Simulation summary

Task: estimate the RPBE result for diffusion of the pair of substitutional As and a vacancy on Si sites along the (101) twin boundary in MnP-type NiSi (remark: not checked against measurements).
Answer: defect segregation energy with respect to bulk NiSi (negative = bound) -0.02 eV